1. La2MnPt3Si4(112) slab (P-4m2), Pt termination above Si: r2SCAN on-site magnetic moment μ of the outermost Mn atoms 3.70 μB
2. UV3O10(001) slab (P-1), O termination above O: r2SCAN+U on-site magnetic moment μ of the outermost V atoms 0.00 μB
3. CeCr2Si2C (P4/mmm), (101) surface, ending in half a plane of CrC over Si: r2SCAN on-site magnetic moment μ of the outermost Cr atoms 2.31 μB, on-site magnetic moment μ of the outermost Ce atoms 0.75 μB
4. Mn5Ge2 (Ibam), (010) surface, ending in half a plane of Mn over Mn and Ge: r2SCAN on-site magnetic moment μ of the outermost Mn atoms 4.12 μB
5. MnSn2NbO8(100) slab (Cmmm), 2 O termination above MnSn2NbO4: r2SCAN+U on-site magnetic moment μ of the outermost Mn atoms 3.38 μB
6. Cs2CrH4F10(011) slab (P21/c), HF (out of HF2) termination above F (out of HF2) and CsH2F: r2SCAN+U on-site magnetic moment μ of the outermost Cr atoms 1.61 μB
7. EuRu2Si2 (I4/mmm), (103) surface, ending in Ru over Si: r2SCAN on-site magnetic moment μ of the outermost Eu atoms 6.79 μB
8. CrMoO4F(101) slab (P4/nmm), half a plane of Cr2O4 termination above Mo: r2SCAN+U on-site magnetic moment μ of the outermost Cr atoms 2.26 μB
9. Mn2Ga2S5(0001) slab (P-3m1), S termination above Ga: r2SCAN+rVV10 on-site magnetic moment μ of the outermost Mn atoms 4.26 μB
10. B2 MnZn(111) slab, half a plane of Zn termination above Mn: r2SCAN on-site magnetic moment μ of the outermost Mn atoms 4.03 μB
11. V10Mn(010) slab (C2/m), V10Mn termination above V10Mn: r2SCAN on-site magnetic moment μ of the outermost Mn atoms 3.18 μB
12. TbCrTeO6(0001) slab (P-31c), half a plane of Tb termination above 3 O: r2SCAN+U (remark: 4f moments left out) on-site magnetic moment μ of the outermost Cr atoms 2.31 μB
13. Ba3Sc2O7 (I4/mmm), (001) surface, ending in O over Ba: r2SCAN on-site magnetic moment μ of the outermost O atoms 0.45 μB
14. Ti2Si2O7 (C2/m), (110) surface, ending in 2 O over Ti: r2SCAN+U on-site magnetic moment μ of the outermost Ti atoms 0.69 μB
15. Ba3Mo2O2(PO4)4(010) slab (P-1), O termination above O and Ba2O2: r2SCAN+U on-site magnetic moment μ of the outermost Mo atoms 0.44 μB
16. GdMg3 (Fm-3m), (110) surface, ending in GdMg3 over GdMg3: r2SCAN on-site magnetic moment μ of the outermost Gd atoms 7.60 μB
17. C15 GdFe2 (Fd-3m), (100) surface, ending in half a plane of Gd over 2 Fe: r2SCAN on-site magnetic moment μ of the outermost Gd atoms 7.58 μB, on-site magnetic moment μ of the outermost Fe atoms 2.81 μB
18. C6H6Cl2FeN2S2 (C2/c), (201) surface, ending in H over H, C, C (out of CCl), Cl (out of CCl), H, S, N and FeC2: r2SCAN+rVV10 on-site magnetic moment μ of the outermost Fe atoms 3.44 μB
19. BaMnP2O7(011) slab (P21/c), Ba termination above O, Mn and O: r2SCAN+U on-site magnetic moment μ of the outermost Mn atoms 3.96 μB
20. CaMgMnF6(10-12) slab (P-31c), F termination above F and F: r2SCAN+U on-site magnetic moment μ of the outermost Mn atoms 4.13 μB
21. EuNiGe2(001) slab (Cmcm), EuNiGe2 termination above EuNiGe2: r2SCAN on-site magnetic moment μ of the outermost Eu atoms 6.82 μB
22. CeSn3(111) slab (Pm-3m), CeSn3 termination above CeSn3: r2SCAN on-site magnetic moment μ of the outermost Ce atoms 1.02 μB
23. Cr2C (Pnnm), (010) surface, ending in Cr over C: r2SCAN on-site magnetic moment μ of the outermost Cr atoms 2.44 μB
24. Gd(SO4)(OH) (P21/c), (10-2)-oriented surface, O termination above O and H: r2SCAN on-site magnetic moment μ of the outermost Gd atoms 6.86 μB
25. Sr3Cu2Fe2O5S2(101) slab (I4/mmm), half a plane of Sr termination above O: r2SCAN on-site magnetic moment μ of the outermost Fe atoms 3.51 μB
26. AlV4S8(110) slab (F-43m), S termination above S and V: r2SCAN on-site magnetic moment μ of the outermost V atoms 0.39 μB
27. CuNbO3F(010) slab (P-1), O termination above Cu: r2SCAN on-site magnetic moment μ of the outermost Cu atoms 0.67 μB
28. Sc5In2Te2(100) slab (Cmce), Te termination above 2 Sc: r2SCAN on-site magnetic moment μ of the outermost Sc atoms 0.34 μB
29. FeGe2(101) slab (I4/mcm), Ge termination above Fe: r2SCAN on-site magnetic moment μ of the outermost Fe atoms 2.31 μB
30. CeYbS3(100) slab (Cmcm), CeYbS3 termination above CeYbS3: r2SCAN on-site magnetic moment μ of the outermost Ce atoms 0.70 μB, on-site magnetic moment μ of the outermost Yb atoms 0.53 μB
31. Ba3InRu2O9 (P63/mmc), (0001) surface, ending in half a plane of In over 3 O: r2SCAN on-site magnetic moment μ of the outermost Ru atoms 1.33 μB
32. triclinic CoV2O6(010) slab, O (out of 3 O) termination above 2 O (out of 3 O) and V: r2SCAN+U on-site magnetic moment μ of the outermost Co atoms 2.50 μB